| Crystal | Symmetry | System | Functional | γ_surf [J/m2] |
|---|---|---|---|---|
| Cu2SiTeSe2 | Cc | (11-2) surface | r2SCAN+rVV10 | 0.6 |